First-principles data

Within r²SCAN, HfFeSi$_{3}$ (C222$_{1}$) is found to have a mean atomic volume of 13.8 Å³ per atom.
Within r²SCAN, Na$_{4}$WSe$_{4}$S (P$\bar{1}$) is found to have a mean atomic volume of 27.3 Å³ per atom.
Sb$_{2}$F$_{7}$ (P2$_{1}$/m) was studied in r2SCAN+rVV10, where its mean atomic volume equals 14.8 Å³ per atom.
LaMnF$_{6}$ (P$\bar{1}$) was studied in r2SCAN+U, where its mean atomic volume equals 13.6 Å³ per atom.
Within r2SCAN+rVV10, Ti$_{2}$VTeSe$_{4}$ (P3) is found to have a mean atomic volume of 21.8 Å³ per atom.
Within r2SCAN+rVV10, SiTeS4 (P21/c) is found to have a mean atomic volume of 25.0 Å³ per atom.
Within r²SCAN, AgRuTaO5 (P21/c) is found to have a mean atomic volume of 11.7 Å³ per atom.
Fe$_{2}$Al$_{2}$Si$_{3}$ (P4$_{2}$) was studied in r²SCAN, where its mean atomic volume equals 14.2 Å³ per atom.
CoIr$_{2}$Te$_{4}$ (Fd$\bar{3}$m) was studied in r²SCAN, where its mean atomic volume equals 24.2 Å³ per atom.
Ta$_{2}$Ir$_{5}$Si (P$\bar{6}$2m) was studied in GGA-PBEsol, where its mean atomic volume equals 14.8 Å³ per atom.
Cu3VS3 (C2/m) was studied in r2SCAN+rVV10, where its mean atomic volume equals 15.9 Å³ per atom.
gamma′-trinickel aluminide (Pm$\bar{3}$m) was studied in r²SCAN, where its mean atomic volume equals 11.0 Å³ per atom.
Within r²SCAN, Ti3Si (I-42m) is found to have a mean atomic volume of 16.2 Å³ per atom.
Cu$_{2}$Ga$_{2}$O$_{5}$ (P$\bar{1}$) was studied in r²SCAN, where its mean atomic volume equals 10.4 Å³ per atom.
Within r²SCAN, K$_{2}$AlSiB$_{6}$ (R3m) is found to have a mean atomic volume of 14.0 Å³ per atom.
Within r2SCAN+rVV10, Sc$_{4}$As$_{2}$S$_{3}$ (P$\bar{1}$) is found to have a mean atomic volume of 21.0 Å³ per atom.
Y$_{2}$PtSe$_{4}$ (P2$_{1}$/c) was studied in r2SCAN+rVV10, where its mean atomic volume equals 24.0 Å³ per atom.
Mg$_{3}$TiO$_{5}$ (C2/c) was studied in r²SCAN, where its mean atomic volume equals 10.2 Å³ per atom.
In$_{2}$WSe$_{4}$ (Pnma) (NSP calculation) was studied in r2SCAN+rVV10, where its mean atomic volume equals 30.2 Å³ per atom.
Within r2SCAN+rVV10, La2Te3 (Pnma) is found to have a mean atomic volume of 34.2 Å³ per atom.
Within r²SCAN, Ir$_{2}$PdGe (P4/mbm) is found to have a mean atomic volume of 14.5 Å³ per atom.
Within r²SCAN, Ba$_{8}$Mo$_{8}$O$_{23}$ (I4/mmm) is found to have a mean atomic volume of 13.6 Å³ per atom.
TiWSn$_{2}$ (P3m1) was studied in r²SCAN, where its mean atomic volume equals 23.7 Å³ per atom.
NaCa$_{3}$Mn$_{4}$Te$_{8}$ (R$\bar{3}$m) was studied in r²SCAN, where its mean atomic volume equals 28.2 Å³ per atom.
Cu$_{2}$ZnO$_{2}$ (P$\bar{3}$m1) was studied in r²SCAN, where its mean atomic volume equals 10.2 Å³ per atom.
technetium trioxide (P6/mmm) was studied in r²SCAN, where its mean atomic volume equals 14.2 Å³ per atom.
Within r²SCAN, Re$_{2}$Si$_{3}$ (I4/mmm) is found to have a mean atomic volume of 12.9 Å³ per atom.
Nb$_{3}$Cu (Pm$\bar{3}$n) was studied in r²SCAN, where its mean atomic volume equals 16.6 Å³ per atom.
SrB$_{2}$O$_{3}$(OH)$_{2}$ (P2$_{1}$/c) was studied in r2SCAN+rVV10, where its mean atomic volume equals 8.7 Å³ per atom.
La$_{3}$Rh$_{2}$Pt (P6$_{3}$22) was studied in r²SCAN, where its mean atomic volume equals 25.4 Å³ per atom.
Fe$_{2}$B$_{3}$ (P2$_{1}$/m) was studied in r²SCAN, where its mean atomic volume equals 7.8 Å³ per atom.
Fe$_{4}$Ru$_{7}$CuSn$_{4}$ (P$\bar{4}$3m) was studied in r²SCAN, where its mean atomic volume equals 14.7 Å³ per atom.